When the reaction N-H* + RuCp2 → N-Ru(C5H5)* + CpH (RuCp2 = bis(cyclopentadienyl)ruthenium) on amorphous Si₂N₂O slab bearing NH₂ (1.7 nm⁻²), OH (3.4 nm⁻²) and NH (3.4 nm⁻²) (1.18 nm² cell, gas at 10 Pa) is calculated with transition-state theory on rev-vdW-DF2//r²SCAN+rVV10 (remark: this method missed its lab check on sticking probabilities; its edge-sharing tetrahedra may be unusually reactive; one patch of a glass that a learned potential made; the product can fall back, so it assumes a further step that takes 1 s; the slab has a lower form; with estimated vibrations), the log10 of the net rate per site in s⁻¹ at 150 °C, ignoring competing reactions is -25.2, the log10 of the net rate per site in s⁻¹ at 250 °C, ignoring competing reactions is -19.5, the log10 of the net rate per site in s⁻¹ at 350 °C, ignoring competing reactions is -15.6 and the log10 of the net rate per site in s⁻¹ at 450 °C, ignoring competing reactions is -12.7.
When (cyclopentadienyl)tris(dimethylamido)hafnium adsorbed on a full inhibitor layer of octylphosphonic acid (bound by OctPO3H2 → PC8H18O3* + ½ H2; 5.4 per nm²) on bare (110) face of tungsten (1.48 nm² cell, gas at 10 Pa) is calculated with transition-state theory on rev-vdW-DF2//r²SCAN+rVV10 (remark: not checked against measurements; with estimated vibrations), the log10 of the equilibrium fractional coverage by the intact molecule at 250 °C, ignoring reactions is -10.4.
When the reaction [C8H17O3P]H* + HfCp(NMe2)3 → [C8H17O3P]Hf(C5H5)(NMe2)2* + HNMe2 (HfCp(NMe2)3 = (cyclopentadienyl)tris(dimethylamido)hafnium) at a full inhibitor layer of octylphosphonic acid (bound by OctPO3H2 + NH2* → PC8H18O3* + NH3; 4.3 per nm²), less one molecule per cell, on amorphous Si3N4 with 4.3 NH2 and 4.3 NH per nm² (1.16 nm² cell, gas at 10 Pa) is calculated with transition-state theory on rev-vdW-DF2//r²SCAN+rVV10 (remark: not checked against measurements; its edge-sharing tetrahedra may be unusually reactive; one patch of a glass that a learned potential made; the reference layer relaxed to a lower form; the slab has a lower form; with estimated vibrations), the log10 of the net rate per site in s⁻¹ at 150 °C, ignoring competing reactions is -22.3, the log10 of the net rate per site in s⁻¹ at 250 °C, ignoring competing reactions is -19.3 and the log10 of the net rate per site in s⁻¹ at 350 °C, ignoring competing reactions is -17.2.
When MoF6 adsorbed on Si-OH/Ge-H-terminated Si₀.₅Ge₀.₅(100), every dimer having OH on its Si and H on its Ge, on alternate sides of the row (1.22 nm² cell, gas at 10 Pa) is calculated with transition-state theory on optB88-vdW//r²SCAN+rVV10 (remark: not checked against measurements; an electron probably moves on adsorption; one random arrangement of the alloy), the log10 of the equilibrium fractional coverage by the intact molecule at 250 °C, ignoring reactions is -1.6.
We ran transition-state theory on optB88-vdW//r²SCAN+rVV10 on the reaction C2H5S2* → C2H4 + HS* + S* at a full inhibitor layer of 1,2-ethanedithiol (bound by ethanedithiol → C2H5S2* + ½ H2; 3.4 per nm²) on bare TiN(100) (1.78 nm² cell) (remark: r2SCAN+rVV10 missed its lab check on layers' densities and losses; a structure isn't fully relaxed; the reference surface relaxed to a lower form; with estimated vibrations) and found that its Arrhenius activation energy of the forward reaction at 250 °C is 1.50 eV, its log10[k₊ (s⁻¹)] for the forward reaction at 250 °C is 0.2 and its log10 of the forward turnover frequency in s⁻¹ at 250 °C, neglecting the reverse reaction is 0.2.
We ran transition-state theory on rev-vdW-DF2//r²SCAN+rVV10 on the reaction MoOF3* + H2 → MoHOF2* + HF on wurtzite CoO(0001) with 5.7 bridging OH per nm² (a model of cobalt's native oxide), carrying the product of MoOF4 → MoOF3* + F* (1.40 nm² cell, gas at 10 Pa) (remark: not checked against measurements; a lower path may exist; a spin crossing wasn't calculated; the precursor's own reaction is doubtful; the products lie above the transition state; the saddle covers only part of the step; this method nearly closes the oxide's gap) and found that its Arrhenius activation energy of the reaction from the adsorbed state at 250 °C is 1.06 eV, its log10 of the forward rate constant from the adsorbed state (s⁻¹) at 250 °C is 1.6 and its log10 of the reaction probability per surface collision at 250 °C is -14.7.
We ran transition-state theory on r²SCAN+rVV10 on bis(ethylcyclopentadienyl)ruthenium adsorbed on a full inhibitor layer of (dimethylamino)dimethyl(octyl)silane (bound by SiMe2(nOct)(NMe2) + H* → SiC10H23* + C2H7N; 2.8 per nm²), less one molecule per cell, on amorphous SiO2 with 4.1 OH per nm² (1.45 nm² cell) (remark: not checked against measurements; a better pose may have been missed; one patch of a glass that a learned potential made; the reference layer relaxed to a lower form; the slab has a lower form; with estimated vibrations) and found that its Arrhenius parameter Ea of molecular desorption at 250 °C is 0.72 eV, its log10 of the frequency factor for molecular desorption in s⁻¹ at 250 °C is 18.2, its log10 k_des (k_des in s⁻¹) for desorption of the intact molecule at 150 °C is 9.6, its log10 k_des (k_des in s⁻¹) for desorption of the intact molecule at 250 °C is 11.3 and its log10 k_des (k_des in s⁻¹) for desorption of the intact molecule at 350 °C is 12.4.
When the reaction AlCl3 → AlCl3* (between the inhibitors) at a full inhibitor layer of butanethiol (bound by BuSH → C4H9S* + ½ H2; 5.9 per nm²), less one molecule per cell, on bare (110) face of molybdenum (1.54 nm² cell, gas at 10 Pa) is calculated with transition-state theory on rev-vdW-DF2//r²SCAN+rVV10 (remark: not checked against measurements; from a constrained structure, not a true saddle; the top may be a constrained point on the way into the layer; with estimated vibrations), the Arrhenius activation energy of the reaction from the adsorbed state at 250 °C is 0.64 eV, the log10 of the forward rate constant from the adsorbed state (s⁻¹) at 250 °C is 6.8, the common logarithm of the rate coefficient for the reverse process (per second) at 250 °C is -6.6 and the log10 of the reaction probability per surface collision at 250 °C is -6.4.
We ran transition-state theory on rev-vdW-DF2//r²SCAN+rVV10 on the reaction O-H* + ZrCp(NMe2)3 → O-Zr(C5H5)(NMe2)2* + HNMe2 (ZrCp(NMe2)3 = (cyclopentadienyl)tris(dimethylamido)zirconium) at a full inhibitor layer of butanethiol (bound by BuSH + OH* → C4H9S* + H2O; 3.3 per nm²) on a-HfO₂ (6.7 OH/nm²) (1.19 nm² cell, gas at 10 Pa) (remark: not checked against measurements; a surface atom is drawn up, over an unknown barrier; from a constrained structure, not a true saddle; one patch of a glass that a learned potential made; with estimated vibrations) and found that its log10 of the net rate per site in s⁻¹ at 150 °C, ignoring competing reactions is -17.8, its log10 of the net rate per site in s⁻¹ at 250 °C, ignoring competing reactions is -15.4 and its log10 of the net rate per site in s⁻¹ at 350 °C, ignoring competing reactions is -13.8.
When the reaction Ru(tmm)(CO)3 → Ru(tmm)(CO)2* + CO* (Ru(tmm)(CO)3 = tricarbonyl(trimethylenemethane)ruthenium) at a full inhibitor layer of octylphosphonic acid (bound by OctPO3H2 → PC8H18O3* + ½ H2; 5.7 per nm²), less one molecule per cell, on bare (0001) face of ruthenium (1.57 nm² cell, gas at 10 Pa) is calculated with transition-state theory on rev-vdW-DF2//r²SCAN+rVV10 (remark: not checked against measurements; from a constrained structure, not a true saddle; the inhibitors move aside, over an unknown barrier; the reference layer relaxed to a lower form; with estimated vibrations), the log10 of the forward rate constant from the adsorbed state (s⁻¹) at 250 °C is -37.5.
We ran rev-vdW-DF2//r²SCAN+rVV10 on the reaction Ru(PhEt)(Et-chd) → Ru(Et-chd)* + PhEt* (Ru(PhEt)(Et-chd) = (1-ethyl-1,4-cyclohexadiene)(ethylbenzene)ruthenium) at a full inhibitor layer of butanethiol (bound by BuSH → C4H9S* + ½ H2; 6.1 per nm²) on bare Cu(111) (1.48 nm² cell) (remark: not checked against measurements; a surface atom is drawn up, over an unknown barrier; its electronic state is in doubt; the top may be a constrained point on the way into the layer) and found that its transition-state level, with the zero of energy at the separated reactants is 3.16 eV and its shift of the transition-state energy by the inhibitor, inhibited less uninhibited surface, each at its best site is 3.19 eV.
We ran rev-vdW-DF2//r²SCAN+rVV10 on the reaction Ru(acac)3 → Ru(acac)2* + acac* (Ru(acac)3 = tris(acetylacetonato)ruthenium) on a-Al₂O₃ (7.2 OH/nm²) (2.22 nm² cell) (remark: r2SCAN+rVV10 missed its lab check on barriers; a lower, reacted state exists; one patch of a glass that a learned potential made; the slab has a lower form) and found that its reaction barrier from the adsorbed state is 2.10 eV.
We ran transition-state theory on r²SCAN+rVV10 on isopropoxodimethylaluminium adsorbed on model ruthenium native oxide, disordered RuO₂ on Ru(0001), OH density 3.8 per nm² (1.57 nm² cell, gas at 10 Pa) (remark: not checked against measurements; a lower, reacted state exists; one patch of a glass that a learned potential made; the adsorbed molecule has a nearly broken bond; the reference surface relaxed to a lower form) and found that its log10 of the equilibrium fractional coverage by the intact molecule at 250 °C, ignoring reactions is 0.0.
When the reaction HfCp(NMe2)3 → C11H22HfN3* + H* (by C-H scission; HfCp(NMe2)3 = (cyclopentadienyl)tris(dimethylamido)hafnium) on bare NiAl(110) (0.92 nm² cell) is calculated with RPBE//r²SCAN+rVV10 (remark: not checked against measurements), the ΔE_rxn (separated reactants → adsorbed products, surface annealed) is 1.49 eV.
When the reaction MoF5* + H2 → MoHF4* + HF on amorphous MoO3 with 4.1 OH per nm² (a model of molybdenum's native oxide), carrying the product of O-H* + MoF6 → O-MoF5* + HF (1.46 nm² cell, gas at 10 Pa) is calculated with transition-state theory on ωB97M-V//r²SCAN+rVV10 (remark: not checked against measurements; from a constrained structure, not a true saddle; one patch of a glass that a learned potential made; the precursor's own reaction is doubtful; with estimated vibrations), the Arrhenius activation energy of the reaction from the adsorbed state at 250 °C is 1.58 eV, the log10 of the forward rate constant from the adsorbed state (s⁻¹) at 250 °C is -3.7 and the log10 of the reaction probability per surface collision at 250 °C is -16.3.
When the reaction MoH2(C5H5)* + H2 → MoH3(C5H5)* + H* (with that H on an atom that held the fragment) on amorphous WO3 with 4.1 OH per nm² (a model of tungsten's native oxide), carrying the product of O-H* + MoCp2H2 → O-MoH2(C5H5)* + CpH (1.46 nm² cell) is calculated with rev-vdW-DF2//r²SCAN+rVV10 (remark: not checked against measurements; its electronic state is in doubt; one patch of a glass that a learned potential made), the ΔE_rxn (separated reactants → adsorbed products, surface annealed) is -0.21 eV.
When the reaction MoCl5 → MoCl4* + Cl* at a full inhibitor layer of acetylacetone (enol) (bound by Hacac + OH* → C5H7O2* + H2O; 3.1 per nm²), less one molecule per cell, on a-Ta₂O₅ (4.7 OH/nm²) (1.27 nm² cell, gas at 10 Pa) is calculated with transition-state theory on rev-vdW-DF2//r²SCAN+rVV10 (remark: not checked against measurements; a product has no bond to the surface, and might desorb; from a constrained structure, not a true saddle; one patch of a glass that a learned potential made; other bonds change too; the product can fall back, so it assumes a further step that takes 1 s; the reference layer relaxed to a lower form; the slab has a lower form; with estimated vibrations), the log10 of the net rate per site in s⁻¹ at 400 °C, ignoring competing reactions is -0.5 and the log10 of the net rate per site in s⁻¹ at 550 °C, ignoring competing reactions is -2.8.
When the reaction Ru(dmbd)(CO)3 → C9H9O3Ru* + H* (by C-H scission; Ru(dmbd)(CO)3 = tricarbonyl(2,3-dimethylbutadiene)ruthenium) on clean NiSi(010) (Pnma setting, b the shortest axis) (1.13 nm² cell, gas at 10 Pa) is calculated with transition-state theory on rev-vdW-DF2//r²SCAN+rVV10 (remark: this method missed its lab check on sticking probabilities; a lower path may exist; a lower, reacted state exists; includes a rearrangement of the surface; the slab has a lower form), the Arrhenius activation energy of the reaction from the adsorbed state at 250 °C is 1.16 eV and the log10 of the forward rate constant from the adsorbed state (s⁻¹) at 250 °C is 3.3.
When the reaction O-H* + Hf(MeCp)2Me(OMe) → O-Hf(MeCp)2Me* + MeOH (Hf(MeCp)2Me(OMe) = methoxo(methyl)bis(methylcyclopentadienyl)hafnium) on fully OH-covered 4H-SiC(0001) with one OH on each top Si site (0.98 nm² cell) is calculated with r²SCAN+rVV10 (remark: not checked against measurements; on the hexagonally stacked one of this polytype's two terraces), the ΔE, separated reactants → separated products is 0.70 eV.